Computed values

| compound | symmetry | functional | remark | mean clamped-ion dielectric constant | polarization-averaged long-wavelength refractive index | experiment |
|---|---|---|---|---|---|---|
| GaInP2 | C2/m | PBEsol | doubtful | 13.26 | 3.642 | - |
| trigonal ZnO | P3m1, no. 156 | PBEsol | doubtful | 5.487 | 2.342 | ZnO (wurtzite, P63mc): electronic permittivity = 3.75, refractive index = 2.029 (one of two listed values) |